r²SCAN run on ordered Na0.25Li0.75H [Pm-3m] finished: ΔE_mix vs. Fm-3m LiH and Fm-3m NaH = 51.90 meV/atom